At the r²SCAN level, one impact of a neutral 50 eV Ar atom on clean Si$_{0.5}$Ge$_{0.5}$(100) p(2x2) slab with tilted dimers (perpendicular impact, aimed 0.80 Å laterally from a surface Ge atom at the very top and 1.81 Å from a deeper Ge atom 1.5 Å beneath the top, 0 K slab) (remark: not checked against measurements; not converged with the k-mesh; one trajectory, not a mean) shows an E(relaxed slab) + E(departed species at rest) − E(initial slab) − E(free projectile) of 12.70 eV.

According to PBEsol ΔSCF on r2SCAN+rVV10 geometries, a surface O atom (bonded to 3 Zn, and to In of the adsorbate; 0.1 Å below the adsorbate-free surface's top heavy atom) beside the adsorbed product of the step O-H* + In(acac)3 → O-In(acac)2* + Hacac on hydroxylated wurtzite ZnO(0001) with a bridging OH density of 5.6 × 10¹⁴ cm⁻² (adsorption density 0.92 nm⁻²) (remark: its lab check passed, but had no case like this; the slab has an unscreened polarization field; the slab's own field lowers the top's lines by roughly 0.2 eV against the substrate's; the product may have lower forms) has a binding energy E$_b$ of the oxygen 1s level with respect to the vacuum level of the surface without adsorbates (calibrated to one measured line) of 532.83 eV and a XPS chemical shift of O 1s from the substrate component of -0.70 eV.

At the PBEsol on HSE06 geometries level, the (S$_{\mathrm{C}}$ + Ti$_{\mathrm{Si}}$) complex in 4H-silicon carbide in P6$_3$mc (4H polytype, charge +1, spin 1/2, on the quasi-cubic site of C and the quasi-cubic site of Si, about Cs symmetry, nucleus: C with 3 Si at 1.83 to 1.84 Å and 1 Ti at 2.04 Å, 2.04 Å from the atom with the most spin, mean of 2 alike) (remark: not fully relaxed) shows a carbon-13 contact hyperfine coupling of -6.51 MHz, a ¹³C anisotropic hyperfine parameter b (A∥ = a + 2b) of 2.66 MHz and a net unpaired spin inside the atomic Voronoi polyhedron of 0.031 electrons.

According to RPBE, interstitial N at the Σ5 (310)[001] symmetric tilt grain boundary in bcc Mo (areal density of 1 N per 0.31 nm² of interface, extension normal to the interface at 0 K, in-plane cell vectors frozen, 52-site bicrystal, minimum width 5.2 Å, interfaces 13 Å apart, strain relative to the N-free bicrystal length, tensile stress positive) (remark: a rearranged structure's, as it has already given way in part) has a normal stress at 9% elongation of 19.7 GPa, a normal stress at 12% elongation of 24.0 GPa and a normal stress at 12.75% elongation of 24.2 GPa.